{"compound": "tetragonal Ir3O10V2", "space_group": "P4_2/mnm", "method": "DFT-r2SCAN", "density [g/cm³]": 9.03, "energy above competing phases [meV/atom]": 26, "cohesive energy [eV/atom]": 5.55}
{"compound": "TaSb7Se13", "space_group": "R3m", "method": "r2SCAN+rVV10", "density [g/cm³]": 5.05, "energy above competing phases [meV/atom]": 113, "cohesive energy [eV/atom]": 3.27}
{"compound": "orthorhombic Gd2O4Sn", "space_group": "Pnma", "method": "r2SCAN+rVV10", "density [g/cm³]": 7.03, "energy above competing phases [meV/atom]": 92, "cohesive energy [eV/atom]": 6.41}
{"compound": "monoclinic CrMoTi2", "space_group": "C2/m", "method": "DFT-r2SCAN", "density [g/cm³]": 6.50, "energy above competing phases [meV/atom]": 53, "cohesive energy [eV/atom]": 4.63, "states at Fermi level [per eV per atom]": 0.92}
{"compound": "rhombohedral Cu2HfNb", "space_group": "R3m", "method": "DFT-r2SCAN", "density [g/cm³]": 10.68, "energy above competing phases [meV/atom]": 72, "cohesive energy [eV/atom]": 5.21, "states at Fermi level [per eV per atom]": 0.91}
{"compound": "tetragonal Cr2Ga4Lu", "space_group": "I4/mmm", "method": "DFT-PBEsol", "density [g/cm³]": 9.00, "energy above competing phases [meV/atom]": 72, "states at Fermi level [per eV per atom]": 0.59}
{"compound": "trigonal Co3N5W", "space_group": "P3m1", "method": "DFT-r2SCAN", "density [g/cm³]": 7.87, "energy above competing phases [meV/atom]": 123, "cohesive energy [eV/atom]": 5.16, "states at Fermi level [per eV per atom]": 0.24}
{"compound": "BaPbCr2O5", "space_group": "Pnma", "method": "r2SCAN+U", "density [g/cm³]": 7.48, "energy above competing phases [meV/atom]": 56}
{"compound": "orthorhombic Ca4O2Si", "space_group": "Amm2", "method": "DFT-r2SCAN", "density [g/cm³]": 2.77, "energy above competing phases [meV/atom]": 38, "cohesive energy [eV/atom]": 4.72, "states at Fermi level [per eV per atom]": 0.09}
{"compound": "hexagonal Al4C3Mo", "space_group": "P6_3/mmc", "method": "DFT-r2SCAN", "density [g/cm³]": 3.73, "energy above competing phases [meV/atom]": 283, "cohesive energy [eV/atom]": 5.31, "states at Fermi level [per eV per atom]": 0.38}
{"compound": "monoclinic Ga2ORuS2", "space_group": "Pc", "method": "r2SCAN+rVV10", "density [g/cm³]": 4.95, "energy above competing phases [meV/atom]": 135}
{"compound": "YAg2ScO4", "space_group": "P-3m1", "method": "DFT-r2SCAN", "density [g/cm³]": 5.67, "energy above competing phases [meV/atom]": 41, "cohesive energy [eV/atom]": 5.61}
{"compound": "monoclinic Ca2CrO6Ti", "space_group": "P2_1/c", "method": "r2SCAN+U", "density [g/cm³]": 4.23, "energy above competing phases [meV/atom]": 25}
{"compound": "PdGeS3", "space_group": "Pmma", "method": "rev-vdW-DF2", "density [g/cm³]": 4.27, "energy above competing phases [meV/atom]": 6, "lab value": "PdGeS3 (monoclinic): density 4.298 g/cm³ (X-ray density)"}
{"compound": "Cs2KOsO6", "space_group": "Pmn21", "method": "DFT-r2SCAN", "density [g/cm³]": 5.25, "energy above competing phases [meV/atom]": 28, "cohesive energy [eV/atom]": 4.16}
{"compound": "rhombohedral BaNi4O8", "space_group": "R-3m", "method": "r2SCAN+U", "density [g/cm³]": 4.68, "energy above competing phases [meV/atom]": 48}
{"compound": "AlPO4", "space_group": "P2", "method": "DFT-r2SCAN", "density [g/cm³]": 2.38, "energy above competing phases [meV/atom]": 207, "cohesive energy [eV/atom]": 5.71, "lab value": "AlPO4 (rhombohedral): density 2.56 g/cm³ (298 K)"}
{"compound": "orthorhombic Bi2CsLaNa2", "space_group": "Pmmn", "method": "DFT-r2SCAN", "density [g/cm³]": 4.99, "cohesive energy [eV/atom]": 2.63}
{"compound": "hexagonal Co3CrSc2", "space_group": "P6_3/mmc", "method": "rev-vdW-DF2", "density [g/cm³]": 6.60, "energy above competing phases [meV/atom]": 25, "states at Fermi level [per eV per atom]": 1.06}
{"compound": "rocksalt cadmium telluride", "method": "r2SCAN+rVV10", "density [g/cm³]": 7.20, "energy above competing phases [meV/atom]": 125, "cohesive energy [eV/atom]": 2.29, "states at Fermi level [per eV per atom]": 0.43, "lab value": "CdTe (F-43m): density 5.854 g/cm³ (given as specific gravity), cohesive energy 2.06 eV per atom (heats of formation)"}
{"compound": "La2ZnNiS6", "space_group": "P21/c", "method": "r2SCAN+rVV10", "density [g/cm³]": 4.87, "cohesive energy [eV/atom]": 4.87}
{"compound": "monoclinic Ge2NbO6", "space_group": "P2_1/c", "method": "DFT-r2SCAN", "density [g/cm³]": 4.21, "energy above competing phases [meV/atom]": 119, "cohesive energy [eV/atom]": 5.54}
{"compound": "tetragonal GaLaMn", "space_group": "P4/nmm", "method": "DFT-r2SCAN", "density [g/cm³]": 6.18, "energy above competing phases [meV/atom]": -5, "cohesive energy [eV/atom]": 3.80, "states at Fermi level [per eV per atom]": 0.45}
{"compound": "rhombohedral B18CrHf8", "space_group": "R-3m", "method": "DFT-r2SCAN", "density [g/cm³]": 10.58, "energy above competing phases [meV/atom]": 32, "cohesive energy [eV/atom]": 7.10, "states at Fermi level [per eV per atom]": 0.18}
{"compound": "triclinic Fe3N5Sr3", "space_group": "P-1", "method": "DFT-r2SCAN", "density [g/cm³]": 5.11, "energy above competing phases [meV/atom]": -64, "cohesive energy [eV/atom]": 4.59}
{"compound": "tetragonal HfN4O4Sc7", "space_group": "P4/mmm", "method": "DFT-PBEsol", "density [g/cm³]": 5.82, "energy above competing phases [meV/atom]": 39, "states at Fermi level [per eV per atom]": 0.27}
{"compound": "triclinic CrHfNSe2", "space_group": "P-1", "method": "r2SCAN+rVV10", "density [g/cm³]": 7.77, "energy above competing phases [meV/atom]": 27, "cohesive energy [eV/atom]": 5.49}
{"compound": "monoclinic GeIr5Mo4", "space_group": "P2_1", "method": "DFT-r2SCAN", "density [g/cm³]": 15.76, "energy above competing phases [meV/atom]": 44, "cohesive energy [eV/atom]": 6.50, "states at Fermi level [per eV per atom]": 0.60}
{"compound": "triclinic Au7CSn2", "space_group": "P-1", "method": "DFT-r2SCAN", "density [g/cm³]": 13.84, "energy above competing phases [meV/atom]": 47, "cohesive energy [eV/atom]": 3.81, "states at Fermi level [per eV per atom]": 0.28}
{"compound": "orthorhombic Lu2MnO4", "space_group": "Pbca", "method": "r2SCAN+U", "density [g/cm³]": 9.04}
{"compound": "orthorhombic AgSSbTe", "space_group": "Pnma", "method": "vdW-DF3-opt2", "density [g/cm³]": 5.86, "energy above competing phases [meV/atom]": 75}
{"compound": "monoclinic ordered Bi2Te0.5S2.5", "space_group": "P2_1/m", "method": "r2SCAN+rVV10", "density [g/cm³]": 6.98, "energy above competing phases [meV/atom]": 29, "cohesive energy [eV/atom]": 3.20}